Simulation summary

GGA-PBEsol run on triclinic SnZn2SiSbAs3 (P1) finished: atomic volume = 24.5 Å³ per atom
r2SCAN meta-GGA run on rhombohedral Al7GaN4Sb4 (R3m) finished: electronic density of states near the Fermi level (within about 0.4 eV) = 0.266 states/eV per atom
HSE06 hybrid DFT run on BePb3S4 (I-42m) finished: atomic volume = 28.8 Å³ per atom
r2SCAN meta-GGA run on hexagonal Lu4SnC2Bi (P-6m2) finished: lowest zone-centre optic mode frequency (negative when imaginary) = 38.58 cm⁻¹
SevenNet-0 (machine-learned potential) run on MgYIr2In2 (P-3m1) (remark: doubtful: it relaxed to a cell whose proportions differ from the given one's by over 8%) finished: bulk modulus B = 109 GPa
r2SCAN meta-GGA run on tetragonal HgLiNaSiSe4 (I-4) finished: ε∞ (isotropic average) = 5.785, mean long-wavelength refractive index = 2.405
GGA-PBEsol run on trigonal InBaO6I (P312) finished: computed band gap = 2.30 eV
GGA-PBEsol run on trigonal B3P2Sb (P3m1) (remark: without LO-TO splitting) finished: maximum zone-center phonon frequency (no LO-TO splitting) = 794 cm⁻¹
PET-OMat-S (machine-learned potential) run on orthorhombic VTaN2 (Cmc21) finished: atomic volume = 9.9 Å³ per atom
rev-vdW-DF2 run on trigonal PtSn2S6 (P-31m) finished: largest normal-mode wavenumber at the simulation cell's Brillouin-zone center = 327.3 cm⁻¹
GGA-PBEsol run on Ga5AlPAs5 (P3m1) finished: atomic volume = 22.2 Å³ per atom
HSE06 hybrid DFT run on trigonal Na3HCl2 (P-3m1) finished: computed minimum direct energy gap = 5.512 eV
GGA-PBEsol run on rhombohedral SnRu2Ba (R-3m) (remark: without LO-TO splitting) finished: maximum zone-center phonon frequency (no LO-TO splitting) = 242 cm⁻¹
r2SCAN meta-GGA run on monoclinic Ag3PS2Te2 (C2) finished: effective mass of electrons = 0.24 m_0
GFN1-xTB (tight binding) run on wurtzite boron monophosphide (P63mc), +1.5% biaxial strain in the (11-20) plane finished: total energy per atom referenced to zero strain = 6.743 meV atom⁻¹, average in-plane stress (tensile positive) = 5.862 GPa
r2SCAN meta-GGA run on trigonal Zn2CdS2Te (P3m1) finished: hole conductivity effective mass (directional harmonic mean) = 0.285 m_0
r2SCAN+D3(BJ)-ATM run on La2HfO5 (C2/c) (remark: doubtful: it includes the strain energy of another functional's geometry) finished: enthalpy of formation = -3.78 eV/atom
GGA-PBEsol run on hexagonal dizirconium silicide (Zr2Si) (P63/mmc) finished: enthalpy of formation = -0.67 eV/atom; vs measured: Zr2Si (CuAl2 type, I4/mcm): formation enthalpy -50 kcal/mol (298 K)
DFT-LDA run on O1-nickel(IV) oxide, +1.6% uniaxial strain along [1-100], other dimensions held (remark: doubtful: it relaxed to a cell whose proportions differ from the given one's by over 8%) finished: total energy per atom referenced to zero strain = 2.825 meV atom⁻¹, uniaxial tensile stress (negative in compression) = 6.029 GPa
optPBE-vdW run on orthorhombic AlSc2SiGe (Imm2) finished: enthalpy of formation = -0.66 eV/atom
DFT-LDA run on hexagonal In4ScLa (P6/mmm) finished: atomic volume = 23.9 Å³ per atom
HSE06 hybrid DFT run on hexagonal TaScB4 (P6/mmm) (remark: doubtful: it includes the strain energy of another functional's geometry) finished: enthalpy of formation = -0.97 eV/atom
GGA-PBEsol run on tetragonal ZnAgMg6 (I4/mmm) finished: computed band gap = 0.00 eV
HSE06 hybrid DFT run on tetragonal SnTaTi2 (P4/mmm) finished: Debye characteristic temperature from elastic data = 342.6 K